First-principles data

Within r²SCAN+rVV10, Ga4Al2O9 (space group P-3c1) is found to have a volume of 9 Å³/atom.
Ho2IrGe (001) (space group Amm2) (slab: large) was studied in RPBE, where its adsorption energy of OH by RPBE equals -1.40 eV, its adsorption energy of OOH by RPBE equals 1.99 eV and its adsorption energy of OH less that of OOH by RPBE equals -3.387 eV.
Sn16O31S (space group Fmm2) was studied in r²SCANh, where its calculated band gap equals 1.9 eV.
Within r²SCAN+rVV10, lanthanum orthotantalate (space group P2/c) is found to have a calculated band gap of 4.4 eV.